YbGaAl [P63/mmc, hexagonal]
functional: r2SCAN
magnitude of the Al quadrupole coupling constant: 8.72 MHz
maximum aluminum nuclear quadrupole resonance (NQR) frequency: 2.62 MHz